DFT results

At the LDA level, CdSnTe3 in R3m (remark: doubtful: it includes the strain energy of another functional's geometry) shows an energy of formation of -0.15 eV per atom. At the PET-OMat-S+D3(BJ) (machine-learned potential) level, a two-dimensional crystal of antimony telluride in Pnma (layer number N = 1) shows an energy of formation of 0.03 eV per atom. At the LDA level, Sc2GaIn3N6 in C2/m (remark: doubtful: it includes the strain energy of another functional's geometry) shows an energy of formation of -0.79 eV per atom. At the PBE+D2 level, orthorhombic zinc silicon nitride (remark: doubtful: it includes the strain energy of another functional's geometry) shows an energy of formation of -0.89 eV per atom. According to LDA, CdSnS3 in R3m (remark: doubtful: it includes the strain energy of another functional's geometry) has an energy of formation of -0.41 eV per atom. At the r2SCAN level, scandium aluminate in R-3 (remark: doubtful: it includes the strain energy of another functional's geometry) shows an energy of formation of -3.56 eV per atom. At the r2SCAN level, MgAlInS4 in Imma (remark: doubtful: it includes the strain energy of another functional's geometry) shows an energy of formation of -1.21 eV per atom. At the PBE level, MgZnCdO3 in Cm (remark: doubtful: it includes the strain energy of another functional's geometry) shows an energy of formation of -1.59 eV per atom. According to LAK, La2Pd4As3P in Amm2 (remark: doubtful: it includes the strain energy of another functional's geometry) has an energy of formation of -0.91 eV per atom. At the AM05 level, B20 nickel monosilicide shows an energy of formation of -0.54 eV per atom. Experiment gives NiSi (Pnma) a formation enthalpy of -20.5 kcal/mol (298 K, listed as formation energy). At the LDA level, Y3ScSi6N8O6 in Cm (remark: doubtful: it includes the strain energy of another functional's geometry) shows an energy of formation of -2.56 eV per atom. At the PBE level, LaPd2Ge2 in I4/mmm (remark: doubtful: it includes the strain energy of another functional's geometry) shows an energy of formation of -0.81 eV per atom. According to PET-OMat-S (machine-learned potential), TaW2Mo2N5 in P-6m2 has an energy of formation of -0.47 eV per atom. According to r2SCAN, L12 LaPb3 has an energy of formation of -0.57 eV per atom. Measurements on it find a formation enthalpy of -206 kJ/mol (AuCu3 type, 298 K, calorimetry). According to PET-OMat-S (machine-learned potential), Be2CdZnTe4 in Cm has an energy of formation of -0.39 eV per atom. At the PET-OMat-S (machine-learned potential) level, CeTe3 in Cmcm (remark: doubtful: it includes the strain energy of another functional's geometry) shows an energy of formation of -0.98 eV per atom. At the SevenNet-0 (machine-learned potential) level, Mg2Ga3AlO8 in Cm shows an energy of formation of -2.36 eV per atom. At the PBE level, PtPdSi2 in Pmc21 shows an energy of formation of -0.60 eV per atom. According to LDA, WMo3S6Te2 in Pm (remark: doubtful: it includes the strain energy of another functional's geometry) has an energy of formation of -0.85 eV per atom. At the PBE level, wurtzite lithium chloride shows an energy of formation of -1.88 eV per atom. As measured, LiCl (Fm-3m) has a formation enthalpy of -408.7 kJ/mol, or -2.1179 eV/atom (298.15 K). According to PBEsol, Zr2IrAuSn2 in R3m has an energy of formation of -0.78 eV per atom. At the r²SCAN+D3(BJ) level, a two-dimensional crystal of berndtite (tin disulfide) in P-3m1 (layer number N = 1) shows an energy of formation of -0.51 eV per atom. According to PET-OMAD-S (machine-learned potential), ordered Sn0.5Ge2.5N4 in Pm has an energy of formation of -0.10 eV per atom. At the PBE level, Zr2Ag in I4/mmm (remark: doubtful: it includes the strain energy of another functional's geometry) shows an energy of formation of -0.09 eV per atom. At the PBEsol level, Ag12AlSiSb2 in Fmm2 shows an energy of formation of 0.02 eV per atom. At the PBEsol level, InGa2Al2As5 in R3m shows an energy of formation of -0.32 eV per atom. At the LDA level, a two-dimensional crystal of Bi2InSbS2Te4 in Pm (layer number N = 1) (remark: doubtful: it includes the strain energy of another functional's geometry) shows an energy of formation of -0.24 eV per atom. At the WC level, InGa2AsP2 in Cc (remark: doubtful: it includes the strain energy of another functional's geometry) shows an energy of formation of -0.30 eV per atom. According to PET-OMat-S+D3(BJ) (machine-learned potential), In4S3Te3 in Cm has an energy of formation of -0.43 eV per atom. At the RPBE level, NaLiTaNbO6 in R3 (remark: doubtful: it includes the strain energy of another functional's geometry) shows an energy of formation of -2.48 eV per atom. According to PBE+D3(BJ), Bi2Sb2S3Te2Se in Cm has an energy of formation of -0.28 eV per atom. At the PET-MAD-S 1.6 (machine-learned potential) level, lithium bismuthide in P63/mmc shows an energy of formation of -0.63 eV per atom. In the lab, Li3Bi (Fm-3m) shows a formation enthalpy of -232.3 kJ/mol.